Simulation summary

hexagonal CdS, N_i defect; r2SCAN+rVV10 with HSE06 band edges (remark: a lower state may be missing); maximum stable charge state: 1 e; lowest stable defect charge state: -1 e
Al7 B1 N8 (space group Cm), In_Al defect, an ordered alloy, on the 4b site with 4 N neighbours at a mean 1.90 Å; r2SCAN with HSE06 band edges (remark: a further charge may be stable); maximum stable charge state: 2 e